According to transition-state theory on rev-vdW-DF2//r2SCAN+rVV10 (no better than guessing on published processes), the initial uptake of dicarbonyl(methylcyclopentadienyl)(nitrosyl)molybdenum with no inhibitor on bare W(110) vs. amorphous Si3N4 (4.3 nm⁻² NH2, 4.3 nm⁻² NH) (precursor partial pressure 10 Pa) (remark: this method missed its lab check on sticking probabilities; first steps on ideal surfaces, not a film's selectivity; one patch of a glass that a learned potential made; the slab has a lower form; this approach missed its lab check on selectivity; uptake on W(110) may be too high) has a base-10 logarithm of the uptake rate on W(110) relative to Si3N4 at 150 °C of 12.9, a base-10 logarithm of the uptake rate on W(110) relative to Si3N4 at 250 °C of 11.5 and a base-10 logarithm of the uptake rate on W(110) relative to Si3N4 at 350 °C of 10.5. According to ωB97X-D3(BJ), gaseous NbO2(OH) (name: hydroxodioxoniobium) has a ZPVE of 0.512 eV, a lowest harmonic vibrational frequency of 152 cm-1 and a highest harmonic frequency of 3950 cm-1. At the a collision-limit estimate on r2SCAN-D4//PBE0-D3(BJ) level, the gas-phase reaction MoCl(OiPr)4 → MoCl(OiPr)3 + OiPr (remark: not checked against measurements) shows a log10(k∞,max/s⁻¹) at 200 °C of -11.8, a log10(k∞,max/s⁻¹) at 300 °C of -6.2 and a log10(k∞,max/s⁻¹) at 400 °C of -2.3. At the rev-vdW-DF2 on r2SCAN+rVV10 geometries level, the reaction Ti-O + H2O → Ti-OH + H-O of one molecule with one Ti-O bond in amorphous TiO2 (at one 2.02 Å bond picked as typical, with the attacked Ti bonded to 6 O, and the leaving O to 3 Ti at angles of 101° and 138° to the bond) (remark: barely checked against measurements; a learned potential made the glass; other bonds change too; probably about 0.2 eV too low, to judge by coupled cluster on molecules; the search is unsure in glasses with a metal; the attacked bond doesn't fully break; a higher saddle may lie on the way) shows a transition state energy E_TS (referenced to the free gas and pristine glass) of 1.51 eV. According to r2SCAN, the Al adatom on Al/Sc-terminated L12 Al3Sc(111) (ideal cut) (remark: this method missed its lab check on pure metals' adatoms) has a migration energy of 0.80 eV and a diffusion activation energy including the defect formation energy, for the stoichiometric crystal at 300 °C of 1.11 eV. At the LAK on r2SCAN geometries level, an O atom (bonded to 3 Ga; 3.58 Å from the defect) at an O vacancy (charge 0; the missing O was bonded to 4 Ga; nearest metals Ga at 1.8 Å, Ga at 2.1 Å, Ga at 2.3 Å, Ga at 2.3 Å and Ga at 3.2 Å) in a-InGaO (In:Ga = 1:2) (remark: such values missed their lab check; a learned potential made the glass) shows a NQCC C_Q for ¹⁷O of 5.75 MHz. According to HISS, a Se vacancy with added 2 F near the interface of amorphous HfO2 on monolayer WSe2 (1.6 Å into the monolayer WSe2 from interface 1) (remark: one site in one model; not checked against measurements) has a passivation reaction energy (negative if exothermic) exchanging atoms with F2 molecules (Fermi level at mid-gap of monolayer WSe2) of -7.88 eV and a passivation reaction energy (negative if exothermic) from 2 HF, releasing H2 (Fermi level at mid-gap of monolayer WSe2) of -1.80 eV. According to ωB97M-V//ωB97X-D3(BJ), gaseous WCp(CO)2(NO)⁺ (cation of: dicarbonyl(cyclopentadienyl)(nitrosyl)tungsten) has a spin degeneracy of the electronic ground state of 2. At the r2SCAN+rVV10 level, the clean TiN(100) surface after uptake of 1.4 Cl atoms/nm² (A = 0.71 nm² per surface cell) (remark: from a provisional projection) shows an average Cl–Ti ICOHP of added Cl bonded to 1 Ti of -3.92 eV and an ICOBI bond index of the Cl–Ti bonds, averaged over added Cl with Ti coordination number 1 of 0.70. According to ωB97M-V//ωB97X-D3(BJ), the gas-phase dissociative electron attachment e⁻ + SiF3(dmae) → SiF3 + dmae⁻ (dmae: 2-dimethylaminoethoxo) (remark: not checked against measurements) has a minimum energy thermochemically required for the reaction at 0 K of 3.91 eV. At the r2SCAN+rVV10 level, K adatom on a free-standing GaSe monolayer containing a single top-layer Se vacancy (adsorption from the upper side, 63 sheet atoms per supercell) shows a HOMO energy relative to the vacuum level on the atom's side of -3.99 eV and an energy of the lowest unoccupied state referenced to the atom-side vacuum level of -3.42 eV. According to ωB97M-V//ωB97X-D3(BJ), the gas-phase dissociation GeCl2(OMe2)⁻ (in loosely held pieces) → GeCl2⁻ + Me2O (remark: not checked against measurements) has a dissociation energy at 0 K of 0.28 eV. According to LAK on r2SCAN geometries, an O atom (bonded to 3 In and 1 Ga; 3.48 Å from the defect) at an O vacancy holding one H (charge +1; as H on metal; the missing O was bonded to 4 In; nearest metals In at 2.2 Å, In at 2.2 Å, In at 2.5 Å, In at 3.1 Å and Zn at 3.4 Å) in amorphous indium gallium zinc oxide with an atomic ratio of In:Ga:Zn = 10:1:1 (remark: such values missed their lab check; a learned potential made the glass; the sign means little, as η is near 1) has a NQCC C_Q for ¹⁷O of 2.11 MHz. At the HSE06-D3(BJ)//r2SCAN+rVV10 level, the reaction [C4H10N]* + MoO2Cl2 → Cl* + [C4H10N]MoO2Cl at a full inhibitor layer of butylamine (bound by BuNH2 + OH* → C4H10N* + H2O; 3.6 per nm²) on amorphous Al2O3 with 7.2 OH/nm² (slab cell with a surface area of 1.11 nm²) (remark: not checked against measurements; from a constrained structure, not a true saddle; one patch of a glass that a learned potential made; the slab has a lower form) shows an energy of the transition state with respect to the separated reactants of 0.43 eV and an activation barrier from the adsorbed state of 1.55 eV. According to collision-limit rate theory on r2SCAN-D4//ωB97X-D3(BJ), the gas-phase ligand exchange Nb((CH3)3CN)(N(CH3)2)3 + Al(CH3)3 → Nb((CH3)3CN)(N(CH3)2)2(CH3) + Al(N(CH3)2)(CH3)2 (remark: not checked against measurements; no saddle was found, and the real rate may be far lower; the pair may be trapped as a complex) has a decadic logarithm of an upper limit on the reaction rate constant in cm³ per molecule per second at 100 °C in the high-pressure limit of -9.6, a decadic logarithm of an upper limit on the reaction rate constant in cm³ per molecule per second at 200 °C in the high-pressure limit of -9.6, a decadic logarithm of an upper limit on the reaction rate constant in cm³ per molecule per second at 300 °C in the high-pressure limit of -9.5 and a decadic logarithm of an upper limit on the reaction rate constant in cm³ per molecule per second at 400 °C in the high-pressure limit of -9.5. At the r2SCAN level, Mo at the Σ5 (210)[001] symmetric tilt grain boundary in fcc Cu (substituting on the most open Cu site, one solute atom per 0.86 nm²) (remark: this method missed its lab check) shows an impurity segregation energy with respect to the substitutional position in bulk Cu (negative = attractive) of -0.39 eV.